Simulation summary

crystal & symmetry & case & method & strain component in the direction normal to (10-10) [%] \\
\hline
magnesium cadmium sulfide (Mg$_{2}$Cd$_{3}$S$_{5}$) & R-3m & +1% isotropic strain within the (10-10) plane & DFT-r2SCAN & -0.715 \\
CdZn$_{4}$SeTe$_{4}$ & R3m & +2.4% isotropic strain within the (10-10) plane & DFT-HSE06 & -1.832 \\
Hg$_{2}$Zn$_{3}$S$_{2}$Te$_{3}$ & R3m & +1% isotropic strain within the (10-10) plane & DFT-r2SCAN & -0.984 \\
Zn$_{5}$S$_{3}$SeTe & R3m & +3% isotropic strain within the (10-10) plane & DFT-r2SCAN & -2.198 \\
rhombohedral aluminum carbide & - & +2% isotropic strain within the (10-10) plane & DFT-r2SCAN & -0.954 \\
SrZnO2 & R-3m & -2% biaxial strain in the (10-10) plane & DFT-r2SCAN & 2.103 \\
Mg$_{3}$Zn$_{2}$Se$_{2}$Te$_{3}$ & R3m & +3% isotropic strain within the (10-10) plane & DFT-PBEsol & -2.682 \\
Al$_{5}$P$_{3}$Sb$_{2}$ & R3m & -3% isotropic strain within the (10-10) plane & DFT-r2SCAN & 2.049 \\
In$_{2}$Ga$_{3}$As$_{2}$Sb$_{3}$ & R3m & +0.5% isotropic strain within the (10-10) plane & DFT-r2SCAN & -0.407 \\
Nb2AuC & R-3m & +0.5% biaxial strain in the (10-10) plane & DFT-r2SCAN & -0.435 \\
AuCrS2 & R-3m & biaxially strained by +1% in the (10-10) plane & DFT-HSE06 & -0.906 \\
Sc$_{4}$Au$_{3}$In intermetallic & R-3m & +2% isotropic strain within the (10-10) plane & DFT-r2SCAN & -1.839 \\
delafossite copper aluminum oxide & R-3m & +1% isotropic strain within the (10-10) plane & DFT-r2SCAN & -0.524 \\